Computed values

DFT (PBE) gives Y6CoNi in Pmc2_1 a mean atomic volume of 26.1 Å³/atom. MACE-MPA-0 (machine-learned potential) gives Ti2CN in P4/mmm a mean atomic volume of 9.8 Å³/atom. DFT (PBE) predicts that Ga2AlInSb4 in Pmm2 (+3% uniaxial strain along [010]) (remark: doubtful) has an energy difference ΔE with respect to the unstrained lattice of 5.511 meV/atom. DFT (PBEsol) gives B2 TiCu in Pm-3m (started as CsCl type) a net magnetic moment μ of 0.00 μB/atom.